{"formula": "otherwise H-passivated Si(001)-(2×1) surface", "case": "band of the antisymmetric Si-H stretch of SiH3 bonded to C (mixed with the antisymmetric Si-H stretch of SiH3 bonded to Si; one mode per cell) at the reacting site after the step Si2H6(g) → SiH3* + SiH3* (at the two atoms of one dimer (bare Si and bare C)), in-plane cell area of 2.4 nm²", "xc": "rev-vdW-DF2", "remark": "the product may have lower forms", "ν̃_harm [1/cm]": 2151}
{"formula": "hydroxylated α-cristobalite SiO2(101) (single silanols, 4.9 OH/nm²)", "case": "O atom (in CHMnO2; bonded to C; accepting an H bond from O) of the adsorbed product of the step O-Mn(EtCp)* + HCOOH → O-Mn(O2CH)* + EtCpH (earlier: Mn(EtCp)2 binds at O-H and loses EtCp as EtCpH), surface coverage 0.61 nm⁻²", "xc": "PBEsol ΔSCF on r²SCAN+rVV10 geometries", "remark": "its lab check passed, but had no case like this; the product may have lower forms", "O 1s core-level binding energy (CLBE, from the surface's pre-adsorption vacuum level, aligned to one measured peak) [eV]": 537.77, "O 1s chemical shift referenced to the substrate's own O 1s line [eV]": -0.17}
{"formula": "gas-phase oxidative addition of Si2H6 to Ru(CH2CHCH2)2 to form Ru(CH2CHCH2)2(SiH3)2", "xc": "transition-state theory with Eckart tunneling on r²SCAN-D4//ωB97X-D3(BJ)", "remark": "the same calculation in ωB97M-V missed its lab check on rates; in ωB97M-V at 300 °C it's limited by collisions, so only an upper bound; overstated, as the saddle lies below the reactants; may be far slower at low pressure", "log10 of the bimolecular rate constant in cm³/(molecule·s) at 100 °C (high-pressure limit)": -9.5, "log10 of the bimolecular rate constant in cm³/(molecule·s) at 200 °C (high-pressure limit)": -9.4, "log10 of the bimolecular rate constant in cm³/(molecule·s) at 300 °C (high-pressure limit)": -9.4, "log10 of the bimolecular rate constant in cm³/(molecule·s) at 400 °C (high-pressure limit)": -9.4}
{"formula": "2H-WSe2", "sg": "P63/mmc", "case": "P on Se's site next to a vacancy of Se, 2H polytype, at the measured lattice, charge -1, C1 symmetry", "xc": "r²SCAN", "⟨d(P–W)⟩ over 3 W neighbors of the defect P [Å]": 2.431, "net spin magnetic moment [μ_B]": 0}
{"formula": "Cu", "sg": "Fm-3m", "case": "solute Bi on the (111) surface, unreconstructed, with the B step (close-packed, with a triangular microfacet), on the vicinal (332) surface with terraces 11.7 Å wide, one Bi per 7.6 Å of step", "xc": "GGA-PBEsol", "remark": "the same calculation in r2SCAN+rVV10 missed its lab check; sensitive to the k-mesh", "terrace-to-step segregation energy (lowest-energy site on each, positive for enrichment at steps) [eV]": 0.48, "shift in step-edge energy per unit length for terrace-to-step transfer of bismuth [meV/Å]": -63, "base-10 logarithm of the occupation of the most favourable step site relative to the most favourable terrace site (dilute Boltzmann approximation, 25 °C)": 8.1, "base-10 logarithm of the occupation of the most favourable step site relative to the most favourable terrace site (dilute Boltzmann approximation, 200 °C)": 5.1, "base-10 logarithm of the occupation of the most favourable step site relative to the most favourable terrace site (dilute Boltzmann approximation, 400 °C)": 3.6}
{"formula": "wurtzite AlN with Mg on 8.33% of the cation sites and Ti on 8.33% of the cation sites", "case": "(0001) film at +3% biaxial strain, one quasi-random Al40Mg4Ti4N48 cell, lowest unconstrained path found for polarization reversal in 48 formula units", "xc": "HSE06 on r²SCAN+rVV10 geometries", "calculated band-gap energy (at the transition state) [eV]": 2.82}
{"formula": "diffusion of the pair of substitutional P and a vacancy on Si sites along the (011) twin boundary in C54 TiSi2", "case": "a shortest, c longest", "xc": "RPBE", "remark": "not checked against measurements", "barrier height for diffusive migration along [100] [eV]": 0.95, "barrier height for diffusive migration along [01-1] [eV]": 0.95, "lowest-direction migration energy relative to bulk [eV]": 0.34, "migration barrier in the easiest direction minus the bulk's, plus the segregation energy [eV]": -0.08}
{"formula": "β-Si3N4(0001) with 6.0 NH2/nm² and 6.0 NH/nm²", "case": "band of the symmetric N-H stretch of weakly hydrogen-bonded NH2 bonded to Si (one mode per cell) at the reacting site after the step N-H* + Hf(NEtMe)4 → N-Hf(NEtMe)3* + HNEtMe, in-plane cell area of 1.5 nm²", "xc": "r²SCAN+rVV10", "remark": "such values missed their lab check in r2SCAN+rVV10; the product may have lower forms; rough for a hydrogen-bonded group", "Morse-corrected vibrational frequency [1/cm]": 3342}
{"formula": "amorphous indium gallium zinc oxide with an atomic ratio of In:Ga:Zn = 2:1:3", "case": "H atom (neighbours In at 1.90 Å (which has 5 O), In at 2.00 Å (5 O); nearest O at 2.71 and 2.72 Å) at an O vacancy holding one H (charge -1; as H on metal; the missing O was bonded to 2 In and 2 Zn; nearest metals In at 2.2 Å, In at 2.3 Å, Zn at 2.4 Å, Ga at 2.9 Å and Zn at 3.0 Å)", "xc": "HSE06 on r²SCAN geometries", "remark": "such values missed their lab check, which had only other elements; a learned potential made the glass; it may ionize in a larger cell; metals trap two of the electrons, and in HSE06 such forms are almost never as stable as charge +1", "²H quadrupole coupling C_Q (eQV_zz/h) [MHz]": 0.036, "EFG tensor asymmetry": 0.68}
{"formula": "tetragonal (P42/nmc) ZrO2 with Ba on 3.12% of the cation sites and W on 3.12% of the cation sites", "case": "stress-free, one quasi-random Zr30BaWO64 cell", "xc": "DFT-LDA", "remark": "not checked against measurements", "calculated band-gap energy (counting any defect levels) [eV]": 2.73}
{"formula": "reaction NH3* + O* → NH2* + OH* on the Hf/N-terminated HfN(100) surface", "xc": "r²SCAN+rVV10//rev-vdW-DF2", "remark": "not checked against measurements", "reaction energy with each species adsorbed separately [eV]": -0.71}
{"formula": "α-aluminium oxide", "case": "substitutional Cd impurity at the Al site (CdAl), +1 charge state, S = 1, near-C3 symmetry", "xc": "PBEsol on HSE06 geometries", "remark": "such values missed their lab check; not corrected for spin contamination; values under 150 MHz may be the supercell's", "axial ZFS DSS from the spin-spin interaction alone [MHz]": -5, "magnitude of the transverse zero-field splitting from dipolar spin-spin coupling alone [MHz]": 0.00}
{"formula": "dissociation of adsorbed CH3CHCH2N(CH3)CH3 into CH3CHCHN(CH3)CH3* and H* on Al-terminated Ni2Al3(10-11)", "xc": "harmonic transition-state theory on rev-vdW-DF2", "remark": "this method missed its lab check on barriers", "base-10 logarithm of the forward reaction rate constant in s⁻¹ at 200 °C": 1.4, "base-10 logarithm of the forward reaction rate constant in s⁻¹ at 300 °C": 3.7, "base-10 logarithm of the forward reaction rate constant in s⁻¹ at 400 °C": 5.4, "log10 kb (s⁻¹ per site, unit coverages) at 300 °C": 1.6}
{"formula": "ZrSi2", "sg": "Cmcm", "case": "B migration by the interstitial mechanism, at rest B takes a site of Si and pushes that atom out", "xc": "r²SCAN+rVV10 on rescaled r²SCAN geometries", "remark": "not checked against measurements; an unconverged hop may be higher", "activation barrier for 3D migration neglecting zero-point vibrational energy [eV]": 1.28, "energy barrier to diffusion in 3D with zero-point vibrational energy from r2SCAN [eV]": 1.29}
{"formula": "elementary step Al(C2H5)3F* + RuF4* → Al(C2H5)2F* + Ru(C2H5)F4* on Al/Ru-terminated RuAl(110)", "xc": "rev-vdW-DF2", "remark": "this method puts whole depositions too far uphill; a bond is so stretched that an adsorbate may be little more than its pieces", "reaction energy with each species adsorbed separately [eV]": -0.22}
{"formula": "NH2 adsorbed on AlN(10-10), with one F on each top Al and one H on each top N", "case": "coverage 1.08 per nm², intact", "xc": "r²SCAN+rVV10", "smallest H-acceptor separation among surface-donated N-H···N hydrogen bonds [Å]": 2.21, "largest-magnitude change in N-H bond length on adsorption (signed) [Å]": -0.002}
{"formula": "hydroxylated m-HfO2(-111) (2.3 terminal OH and 2.3 μ-OH per nm²)", "case": "those unreacted O-H bonds that were held in place (2 per cell) around the step O-H* + RuCp2 → O-Ru(C5H5)* + CpH, in-plane cell area of 1.3 nm²", "xc": "finite-field PBEsol", "remark": "not checked against measurements; the product may have lower forms; each bond is taken as a local mode", "sum of the infrared intensities of their stretching vibrations after the step, for light polarized along the surface normal [km/mol]": 25}
{"formula": "O dangling bond (backed by one Ge) with added H near the interface of GeO2 on Ge(001) (model 2)", "case": "a-GeO2 side of interface 2, d = 4.3 Å", "xc": "HSE", "remark": "one site in one model; a lower structure may be missing; its rebonding leaves an atom further out short of a bond; not checked against measurements", "H binding energy, EF at the bottom of the Ge conduction band, reference interstitial H 4.1 Å into amorphous GeO2, positive when bound [eV]": 1.30}
{"formula": "vanadium mononitride (VN)", "sg": "No. 187", "case": "Ni in solid solution, rich limits from the elemental reference phases or the onset of spontaneous vacancy formation, neglecting secondary compound phases", "xc": "RPBE on r²SCAN geometries", "remark": "the same calculation in r2SCAN missed its lab check; this route is in doubt", "equilibrium Ea for N-vacancy-assisted diffusion from the ground-state site, V-rich [eV]": 4.26, "equilibrium activation energy Q for diffusion via N vacancies in the N-rich limit, measured from its lowest-energy site [eV]": 10.09}
{"formula": "zinc-blende GaP", "sg": "F-43m", "case": "Mg on Ga's site next to a vacancy of P, charge 0, atom: Mg with 3 P at 2.49 to 2.51 Å, part of the defect", "xc": "r²SCAN ΔSCF", "remark": "such values missed their lab check, which had only other elements; one k-point can split like atoms by about 0.3 eV; the frozen core may make Mg's shifts 10 to 20% too large", "Mg 2p BE shift referenced to the magnesium-on-gallium defect with charge -1 [eV]": 1.15, "Mg 2p BE shift due to initial-state effects, relative to the Mg-on-Ga defect at q = -1 [eV]": 1.32, "final-state component of the Mg 2p CLS (vs. Mg_Ga with q = -1) [eV]": -0.17}
{"formula": "trimolybdenum silicide (Mo3Si)", "sg": "No. 223", "case": "substitutional Nb impurity at the Si site (NbSi), rich limits from the elemental reference phases or the onset of spontaneous vacancy formation, neglecting secondary compound phases", "xc": "r²SCAN", "remark": "not checked against measurements", "Nb impurity formation energy in the Mo-rich limit, referenced to bulk Nb [eV]": 0.95, "Nb impurity formation energy in the Si-rich limit, referenced to bulk Nb [eV]": 2.28}
{"formula": "SnS2-supported SnSSe layer (Se-Sn-S bottom to top) in AbC CbA registry", "case": "sites labeled bottom to top, uppercase for anions and lowercase for cations, strained to the same lattice parameter", "xc": "rev-vdW-DF2", "remark": "not checked against measurements; sensitive to the choice of valence shells", "relative energy ΔE (reference: AbC AcB stacking) [meV per unit cell]": 87.35, "interlayer gap Δz between the interfacial atomic planes [Å]": 3.754}
{"formula": "polar orthorhombic HfO2 (space group Pca2_1) with 3.12% of the cations replaced by Ba and 3.12% by W", "case": "stress-free boundary conditions, one quasirandom Hf30BaWO64 simulation cell, whole-cell polarization switching that swaps polar and spacer layers", "xc": "GGA-PBEsol", "remark": "the same calculation in r2SCAN+rVV10 missed its lab check; real films switch at far lower fields", "intrinsic coercive field from the maximum slope of the switching path, forward [MV/cm]": 12.8, "ideal coercive field from the steepest point of the switching energy profile, backward [MV/cm]": 11.3}
{"formula": "amorphous gallium-zinc oxide (2:1 Ga:Zn)", "case": "mean spectrum of 8 random O atoms, pristine, quenched model 1, 1 eV broadening, energies calibrated against the measured ZnO peak", "xc": "r²SCAN with a full core hole", "remark": "such values missed their lab check; a learned potential made the glass", "O K-edge XANES onset energy at σ = 0.25 Mb [eV]": 532.80, "center of mass of the O K-edge XAS spectrum between 528 and 548 eV [eV]": 538.79, "position of the only O K-edge absorption peak [eV]": 534.9}
{"formula": "baddeleyite (zirconium oxide)", "case": "substitutional Fe impurity at the Zr site (FeZr), μ_tot(q = +2) = 6 μB, μ_tot(q = +1) = 5 μB", "xc": "DD-r²SCAN + one-dimensional multiphonon theory with HSE06 coupling", "remark": "the host also self-traps holes; from an extrapolated curve; such values missed their lab check badly, and real capture can be far faster", "direct multiphonon hole capture cross-section at 300 K, charge state +1 [cm²]": 1.5e-17}
{"formula": "the reactant complex of the gas-phase ligand exchange Sc(MeCp)3 + AlCl3 → Sc(MeCp)2Cl + Al(MeCp)Cl2", "case": "singlet", "xc": "r²SCAN-D4//ωB97X-D3(BJ)", "remark": "not checked against measurements", "ΔH(298 K) relative to separated reactants [kJ/mol]": -126.4}
{"formula": "ordered Hf0.5Zr0.5O2", "sg": "No. 7", "case": "N-Ti pair (NO–TiHf), atomically ordered alloy, global-minimum geometry for each charge state q", "xc": "HSE", "remark": "its two charges lie on unlike sites or axes; not checked against measurements", "ε(+1/-1) − E_VBM at ΔV/V = -1.5% (hydrostatic) [eV]": 2.139, "ε(+1/-1) − E_VBM at ΔV/V = +1.5% (hydrostatic) [eV]": 2.143, "Fermi level above EV at which the stable charge state changes between +1 and -1, with -2% biaxial strain in the (001) plane [eV]": 2.150, "Fermi level above EV at which the stable charge state changes between +1 and -1, with +2% biaxial strain in the (001) plane [eV]": 2.120, "ε(+1/-1) − E_VBM under [100] uniaxial stress at -1% strain [eV]": 2.152, "ε(+1/-1) − E_VBM under [100] uniaxial stress at +1% strain [eV]": 2.127}
{"formula": "heavily Zr-doped In2O3 (Ia-3) with 1.56% substitution on the In sublattice (4.8×10²⁰ cm⁻³)", "case": "ordered neutral dopant array, site with 6 oxygen neighbours, undoped r2SCAN cell, site symmetry 2", "xc": "r²SCAN", "remark": "not checked against measurements; another form is close in energy, and other methods may prefer it", "average distance from Zr to its nearest neighbors [Å]": 2.121, "smallest interatomic separation between Zr and its nearest neighbors (NN) [Å]": 2.070, "longest Zr nearest-neighbor bond length [Å]": 2.197, "shift of Zr away from its nominal lattice site [Å]": 0.00, "⟨dNN⟩ of the replaced atom in the pure host [Å]": 2.189, "mean stress-free linear lattice strain [%]": 0.075}
{"formula": "beta-Ga2O3", "sg": "C2/m", "case": "Se on O's site, on the O site with 4 Ga neighbours at a mean 2.01 Å, net spin 1 μB at charge +5 and 0 μB at charge +4", "xc": "HSE06 + one-dimensional multiphonon theory", "remark": "it has rearranged away from the named sites; one charge is never the lowest (negative U); an unsure charge correction; from an extrapolated curve; other routes probably dominate; such values missed their lab check badly, and real capture can be far faster", "electron capture cross section by direct multiphonon emission at 300 K for the defect in charge state +5 [cm²]": 2.5e-23, "electron capture cross section by direct multiphonon emission at 450 K for the defect in charge state +5 [cm²]": 7.3e-22, "electron capture coefficient Cn at 300 K by direct multiphonon capture, initial charge state +5 [cm³/s]": 5.7e-16, "Ea of the electron capture cross section around 300 K, defect initially in charge state +5 [eV]": 0.20}
{"formula": "H-transfer step from adsorbed CHCHCHCHCCHCH to the Rh(100) surface, CHCHCHCHCCHCH* → CHCHCCHCHCHC* + H*", "xc": "r²SCAN+rVV10//rev-vdW-DF2", "remark": "not checked against measurements", "reaction energy with each species adsorbed separately [eV]": -0.25}
{"formula": "c-BP", "case": "erbium dopant on a boron site, optimal growth conditions for doping, Er at -2.96 eV and B at -0.26 eV on a chemical-potential scale where the pure elements are 0", "xc": "r²SCAN with HSE06 band edges", "remark": "not converged with the cell's size; the guest's 4f shell is frozen; not checked against measurements", "formation energy (charge +2, Fermi level at VBM) [eV]": 7.63, "formation energy (charge +1, Fermi level at VBM) [eV]": 7.47, "formation energy (charge 0, Fermi level at VBM) [eV]": 7.88, "E_form (EF at midgap) [eV]": 7.88}
{"formula": "magnesium aluminum oxide spinel", "case": "substitutional Ni impurity at the Al site (NiAl)", "xc": "r²SCAN", "Bader charge on Ni for defect charge state q = +1 [e]": 1.56, "Bader charge on Ni for defect charge state q = 0 [e]": 1.44, "Bader charge on Ni for defect charge state q = -1 [e]": 1.25}